Calculated properties

formula	functional	remark	closest Mg-Mg contact distance [Å]	d_min(Mg-O) [Å]	closest O-O contact distance [Å]
Σ99 (771)[1-10] symmetric tilt grain boundary in rock-salt MgO	r²SCAN	a lower structure may exist; may depend on the cell's size	2.52	1.95	2.57